Simulation summary

bare AlN(10-10), F atom (bonded to C; one of 2 alike) of intact adsorbed CF2, coverage 1.08 per nm² | PBEsol ΔSCF on r2SCAN+rVV10 geometries (remark: its lab check passed, but had no case like this; at best metastable, as a reacted form is lower) | F 1s core-level binding energy (CLBE, from the surface's pre-adsorption vacuum level, aligned to one measured peak): 690.76 eV
pristine monoclinic HfO2(001), F atom (bonded to 2 Hf of the surface; F-surface Hf 2.11 to 2.12 Å) of reacted hexafluorobutadiene (split into C4F4 (on Hf and O) and 2 × F (on Hf)), coverage = 0.95/nm2 | HSE06 ΔSCF on r2SCAN+rVV10 geometries (remark: its lab check passed, but had no case like this; the surface is metastable, as it has a lower form; other products may be lower) | F 1s core-level binding energy (CLBE, from the surface's pre-adsorption vacuum level, aligned to one measured peak): 690.68 eV